Simulation summary

When an InScLa(001) slab [P4/nmm, #129] (7.8 Å thin film) is calculated with DFT-HSE06 (remark: doubtful: it includes the strain energy of another functional's geometry), the surface energy σ is 0.5 J/m2. We ran BEEF-vdW on a La-for-Sr substitution in Sr₂N₂I [P1̄, #2] (1 out of 12) and found that its D(E) averaged from about 0.4 eV below to about 0.4 eV above E_F is 0.392 states/eV per atom. When a NiCo₃Mn₄(110) slab [P4/mmm, #123] (10.0 Å thin film) is calculated with DFT-r2SCAN, the surface energy σ is 2.4 J/m2. We ran DFT-HSE06 on a (110) thin film of Mo₂Ti (≈11 Å thick, Ti → Nb substitution at the outermost Ti sites) and found that its electron work function is 4.6 eV.